{"compound": "rutile SnO2", "system": "N on the O site", "method": "r²SCAN", "remark": "this charge state isn't settled", "μ_N in the PAW sphere at defect charge state q = 0 [Bohr magnetons]": 0.61}